DFT results

Formula, Space group, System, Functional, E(ε) − E(0) [meV atom⁻¹], Stress along the uniaxial loading direction (positive for tension) [GPa]
NaTl3Br4, Cmmm, +1% uniaxial strain along [010], GGA-PBEsol, 0.446, 0.420